We ran DFT-r2SCAN on the (110) facet of bcc chromium metal and found that its electron work function is 4.66 eV. Experiment gives Cr (Im-3m) a work function of 4.4 eV (photoelectric).
We ran derived from a search for surface states (r²SCAN) on ordered Ga0.5Al0.5P (P-4m2, tetragonal) (remark: may differ on a face or cut of like energy) and found that its semi-local surface gap normalised to the bulk value, E_g,surf/E_g,bulk is 76 %.